Computed values

Nb2Ag (I4/mcm) by BEEF-vdW (remark: doubtful: the average over energy may be far from the value at the Fermi level itself, and can even change the other way) => electronic DOS in a window of about ±0.2 eV centered on the Fermi energy 1.305 states/eV per atom